Simulation summary

With r2SCAN meta-GGA, we obtain for K2SiO3 (C2/m) (element: O) an avg. screening shift (O 1s) of 2.79 eV.

With r2SCAN meta-GGA, we obtain for Sb2O5 (C2/c) (element: O) an avg. screening shift (O 1s) of 1.58 eV.